{"formula": "4H-SiC", "sg": "P63mc", "case": "O on C's site next to a vacancy of Si, 4H polytype, charge -1, spin 1/2, on the hexagonal site of C and the quasi-cubic site of Si, about C1 symmetry, nucleus: C with 3 Si at 1.78 to 1.80 Å, 3.33 Å from the atom with the most spin", "xc": "PBEsol on HSE06 geometries", "¹³C Fermi contact term a [MHz]": 12.4, "¹³C anisotropic hyperfine parameter b (A∥ = a + 2b) [MHz]": 4.27, "local spin population from Voronoi analysis [electrons]": 0.049}